DFT results

Q: What does LAK on r²SCAN geometries give for CdTe (space group F-43m) doped with 9.0×10²⁰ cm⁻³ Cu occupying 6.25% of the Cd sublattice (regular array of uncharged dopant atoms, r2SCAN+rVV10-optimized cell of the undoped host, spin-orbit effects omitted) (remark: the same calculation in HSE06 missed its lab check)?
A: The blue shift of the absorption edge is 0.162 eV.

Task: estimate the LAK on r²SCAN geometries result for an O atom (bonded to 2 In and 1 Zn; 3.27 Å from the defect) at interstitial H (charge -1; as a hydroxyl; nearest metals Zn at 2.4 Å, Zn at 2.4 Å, In at 2.6 Å, In at 2.7 Å and Ga at 3.1 Å) in amorphous In-Ga-Zn oxide (In:Ga:Zn = 5:1:6) (remark: such values missed their lab check; a learned potential made the glass; it may ionize in a larger cell; metals trap two of the electrons, and in HSE06 such forms are almost never as stable as charge +1; the sign means little, as η is near 1).
Answer: ¹⁷O quadrupole coupling constant (C_Q) 3.35 MHz

Task: estimate the DFT-PBEsol result for B diffusion along the Σ5 (001) twist grain boundary in bcc Mo (remark: the same calculation in r2SCAN missed its lab check).
Answer: ΔE_sub of B relative to the most stable B state there 0.94 eV and energy of interstitial B above the most favourable B configuration there 0.00 eV

Task: estimate the DFT-r2SCAN result for interstitial O in amorphous InGaZnO4 (at a site where it rests at charge 0 as a peroxide ion, with O bonded to Ga at 1.86 Å, and O bonded to Zn at 2.01 Å, In at 2.15 Å, Fermi level at the conduction band minimum, against ½O2) (remark: a learned potential made the glass; not checked against measurements, and a related check on crystals missed; one site in one model; includes a lasting rearrangement of the glass).
Answer: energy required to form the defect in charge state -2 -1.23 eV

Q: What does DFT-r2SCAN give for P-doped In2O3 (Ia-3, 9.5×10²⁰ cm⁻³, 3.12% of In sites substituted) (neutral dopant in a periodic supercell, site coordinated by 6 O, undoped r2SCAN lattice parameters, site symmetry 2, without SOC) (remark: not checked against measurements)?
A: The Fermi velocity relative to that of the undoped band, corrected for supercell zone folding is 0.98, the unfolded spectral weight at the Fermi level is 89 %, the contribution of phosphorus orbitals to the band on the Fermi surface (FS) is 0.5 % and the Fermi-surface band character from the original atom on the dopant site, before substitution is 1.7 %.

Task: estimate the r²SCAN on HSE06 geometries result for O on N's site next to Ti on Al's site in wurtzite AlN (space group P63mc) (charge -1, spin 3/2, about C1 symmetry, nucleus: Al with 1 O at 1.80 Å and 3 N at 1.86 to 1.88 Å, 3.21 Å from the atom with the most spin) (remark: the isotropic part lacks core polarization).
Answer: ²⁷Al isotropic hyperfine coupling constant 9.30 MHz and ²⁷Al dipolar hyperfine coupling b (A_∥ = a_iso + 2b) 0.57 MHz

Q: What does HSE06 ΔSCF on r²SCAN+rVV10 geometries give for a C atom (bonded to 3 F and C; one of 2 alike) of intact adsorbed hexafluoroacetylacetone (enol) on clean anatase TiO2(101) (0.86 nm⁻² coverage) (remark: its lab check passed, but had no case like this; at best metastable, as a reacted form is lower)?
A: The C 1s core-level binding energy (CLBE, from the surface's pre-adsorption vacuum level, aligned to one measured peak) is 297.88 eV.

Q: What does DFT-r2SCAN give for the tellurium-carbon pair (TeSi–CSi) in diamond cubic Si (space group Fd-3m, #227) (net magnetization 1 μB (q = +1), 0 μB (q = 0)) (remark: this method missed its lab check)?
A: The (+1/0) charge transition level above the VBM is 0.28 eV and the (+1/0) charge transition level below the CBM is 0.49 eV.

Task: estimate the DFT-r2SCAN result for a nitrogen interstitial defect (N_i) in 3C-CSi (space group F-43m, #216) (3C polytype, charge -1, C1 symmetry, local vibrational mode: the 2nd highest of 2, mostly of atoms other than the defect's N) (remark: may lie within the host's longitudinal optical band).
Answer: isotopic shift in harmonic frequency on replacing the defect's ¹⁴N with ¹⁵N -2.3 cm⁻¹

Q: What does HSE06-D3(BJ)//r²SCAN+rVV10 give for the reaction O-H* + InMe2(dmp) → O-InMe(dmp)* + CH4 (first ligand exchange; dmp = 3-dimethylaminopropyl) on α-cristobalite SiO2(101) with 4.9 single silanols per nm² (1.63 nm² cell) (remark: r2SCAN+rVV10 missed its lab check on barriers)?
A: The intrinsic activation energy (adsorbed state to transition state) is 0.74 eV, the E_TS relative to the separated reactants is -0.16 eV and the backward activation energy from the adsorbed product complex is 1.30 eV.

Task: estimate the harmonic transition-state theory on RPBE//rev-vdW-DF2 result for the reaction RuOF4* → RuOF3* + F* on Ru(0001) precovered with 9.8 O per nm² (1.02 nm² cell) (remark: the barrier may be too high, as the path starts above the reactants' lowest state; the layer rearranges into a higher form than its reference, and a lower one may exist; the path may rise further; only an estimate, as no saddle converged; may be too fast, as any rise to the separated fragments isn't counted).
Answer: log10(s_r) at 300 °C, with s_r the reactive sticking coefficient without blocking by the layer -11.7

Task: estimate the HSE06 (partly with r²SCAN force constants) + T-matrix result for a silicon interstitial defect (Si_i) in α-Al2O3 (space group R-3c, #167) (charge state +4) (remark: not checked against measurements; the defect's scattering is probably a little low; a charged defect's resonance can depend on the cell's size).
Answer: minimum resonant phonon-scattering frequency, sharp or broad, from the phase shifts δ(ω) 6.1 THz

Task: estimate the optB88-vdW on rev-vdW-DF2 geometries result for an ordered monolayer of the amine C8H19N (R-NH2 → RNH2*, R = octyl) on unmodified gold (111) (coverage 3.92 molecules nm⁻², 2 per surface cell) (remark: not checked against measurements; without the herringbone reconstruction; not every molecule is bonded to the surface).
Answer: monolayer formation energy per molecule from the uncoated substrate and the vapor (negative values favorable) -1.46 eV

Task: estimate the r²SCAN ΔSCF on r²SCAN+rVV10 geometries result for a surface N atom (bonded to H and Si, and to Si of the adsorbate; donating an H bond to N; level with the adsorbate-free surface's top heavy atom) beside the adsorbed product of the step N-SiH(NMe2)2* + N2H4 → N-SiH(NMe2)(NHNH2)* + HNMe2 (earlier: SiH(NMe2)3 binds at N-H and loses NMe2 as HNMe2) on β-Si3N4 (0001) with surface densities of 6.0 nm⁻² for NH2 and 6.0 nm⁻² for NH (0.67 nm⁻² coverage) (remark: its lab check passed, but had no case like this; the product may have lower forms).
Answer: N 1s core-level binding energy (CLBE, from the surface's pre-adsorption vacuum level, aligned to one measured peak) 401.34 eV, XPS chemical shift of N 1s from the substrate component 0.92 eV, initial-state component of the N 1s binding energy shift with respect to the substrate line 0.47 eV and final-state component of the N 1s CLS (referenced to the substrate line) 0.45 eV

Task: estimate the LAK on r²SCAN geometries result for an O atom (bonded to 3 In; to 4 In without the defect; 2.38 Å from the defect) at an O vacancy holding one H (charge +1; as H on metal; the missing O was bonded to 4 In; nearest metals In at 2.0 Å, In at 2.5 Å, In at 2.6 Å, In at 3.4 Å and In at 4.2 Å) in amorphous phase of In-Ga-Zn-O with 10:1:1 cation stoichiometry (remark: such values missed their lab check; a learned potential made the glass).
Answer: ¹⁷O quadrupole coupling constant (C_Q) 5.92 MHz

Task: estimate the DFT-r2SCAN result for Na migration by the vacancy mechanism in Mo3Si (space group Pm-3n) (on Mo's site, paired with a vacancy of Mo) (remark: not checked against measurements; activation energies built on it missed their lab check).
Answer: migration barrier E_m (∥ [010]) 3.58 eV, upper bound on the migration barrier for three-dimensional diffusion 3.81 eV and highest transition-state energy among the impurity hops, referenced to the ground-state impurity–vacancy complex 3.58 eV